First-principles data

cubic boron arsenide [F-43m], temperature: 150 | r2SCAN+rVV10 | phonon thermal conductivity κph in the direction where it is highest, from the Boltzmann equation with r2SCAN at 150 K: 3418.13 W/m·K | direction-averaged phonon thermal conductivity of the isotopically pure crystal at 150 K from the Boltzmann transport equation with r2SCAN: 5893.46 W/m·K | four-phonon contribution to the total scattering rate of heat-carrying phonons at 150 K (BTE, r2SCAN): 4.91 % | cutoff MFP giving half of the total lattice thermal conductivity at 150 K by the BTE with the r2SCAN meta-GGA: 3674.7 nm | phononic thermal conductivity κph parallel to the crystallographic a axis at 150 K from the BTE at the r2SCAN level: 3418.13 W/m·K | phonon thermal conductivity along b at 150 K from r²SCAN Boltzmann transport calculations: 3418.13 W/m·K